Computed values

According to vdW-DF2, the point defect Ru$_\text{Y}^{0}$ (14-fold site) in Pt$_3$RuY$_4$ in P4/mmm (32-atom cell, μ$_i$ = μ$_i$(pure element)) (remark: doubtful: it includes the strain energy of another functional's geometry) has a defect formation energy of 2.89 eV.
At the HSE06+D3(BJ) level, a neutral Te-on-Sb antisite (site 2 of 5) in ScSb5Se3Te6 in P1 (30-atom cell, from the pure elements) (remark: doubtful: it includes the strain energy of another functional's geometry) shows a defect formation energy of 1.13 eV.
According to r2SCAN+rVV10, the point defect Vac$_\text{F}^{0}$ (next to 1 Al and 1 Mg) in AlF$_7$MgNa$_2$ in Imma (44-atom cell, μ$_i$ = μ$_i$(pure element)) has a defect formation energy of 7.10 eV.
According to PET-OMat-S (machine-learned potential), the point defect In$_\text{Pd}^{0}$ in In$_2$PdZr in P4/mmm (32-atom cell, μ$_i$ = μ$_i$(pure element)) has a defect formation energy of 2.15 eV.
At the mBEEF level, the point defect Ni$_\text{Al}^{0}$ in AlNi$_4$U in F$\bar{4}$3m (24-atom cell, μ$_i$ = μ$_i$(pure element)) (remark: doubtful: it includes the strain energy of another functional's geometry) shows a defect formation energy of 0.25 eV.
At the LDA level, the point defect Vac$_\text{Sc}^{0}$ in ScZn$_2$ in P6$_3$/mmc (Zn-rich limit, 36-atom supercell) (remark: doubtful: it includes the strain energy of another functional's geometry) shows a defect formation energy of 1.38 eV.
According to rMS-RPBEl, the point defect Vac$_\text{In}^{0}$ (site 1 of 4) in AlAsIn$_2$P$_2$ in P3m1 (48-atom cell, μ$_i$ = μ$_i$(pure element)) (remark: doubtful: it includes the strain energy of another functional's geometry) has a defect formation energy of 2.89 eV.
According to HSE06, the point defect Vac$_\text{Pd}^{0}$ (site 4 of 4) in Bi$_2$HfPd$_9$ in P4/mmm (24-atom cell, μ$_i$ = μ$_i$(pure element)) (remark: doubtful: it includes the strain energy of another functional's geometry) has a defect formation energy of 1.75 eV.
At the r2SCAN level, the point defect Va$_\text{Mg}^{0}$ (site 3 of 3) in FeMg$_6$O$_8$V in P4/mmm (32-atom cell, μ$_i$ = μ$_i$(pure element)) (remark: doubtful: the cells may differ in a second way, such as a distortion that only some of them made, so their differences needn't come from the stated change) shows a defect formation energy of 2.26 eV.
At the SCAN level, the point defect Vac$_\text{Si}^{0}$ (site 2 of 3) in C$_5$GeSi$_5$Sn in P2 (24-atom cell, μ$_i$ = μ$_i$(pure element)) (remark: doubtful: it includes the strain energy of another functional's geometry) shows a defect formation energy of 2.27 eV.
According to SevenNet-0 (machine-learned potential), the point defect Vac$_\text{Ge}^{0}$ in magnesium orthogermanate in Fddd (28-atom cell, μ$_i$ = μ$_i$(pure element)) has a defect formation energy of 10.15 eV.
At the AM05 level, the point defect Vac$_\text{Pd}^{0}$ (site 1 of 2) in Ge$_3$Pd$_3$Ti$_2$W in Amm2 (36-atom cell, μ$_i$ = μ$_i$(pure element)) (remark: doubtful: it includes the strain energy of another functional's geometry) shows a defect formation energy of 1.53 eV.
According to BEEF-vdW, the point defect Vac$_\text{Co}^{0}$ in CoNi$_9$Zr$_2$ in P4/mmm (48-atom cell, μ$_i$ = μ$_i$(pure element)) (remark: doubtful: it includes the strain energy of another functional's geometry) has a defect formation energy of 0.70 eV.
At the LDA level, a neutral Au vacancy in Ta2Ir2Au in P4/mbm (30-atom cell, from the pure elements) (remark: doubtful: it includes the strain energy of another functional's geometry) shows a defect formation energy of 2.63 eV.
At the mBEEF level, the point defect Vac$_\text{P}^{0}$ in Fe$_3$Mg$_2$P in R$\bar{3}$m (24-atom cell, μ$_i$ = μ$_i$(pure element)) (remark: not the ground state; doubtful: it includes the strain energy of another functional's geometry) shows a defect formation energy of 3.42 eV.
According to PET-OMAD-S+D3(BJ) (machine-learned potential), the point defect Ga$_\text{In}^{0}$ (site 1 of 2) in ordered In$_{0.8}$Ga$_{0.2}$As in I$\bar{4}$m2 (30-atom cell, μ$_i$ = μ$_i$(pure element)) has a defect formation energy of -0.23 eV.